First-principles data

monoclinic InSbTe₂S (space group Cm) by LDA (remark: doubtful: the cell and its end members may not have kept one structure) -> energy of mixing from InSbS3 and InSbTe3 in the P3m1 structure 40.07 meV/atom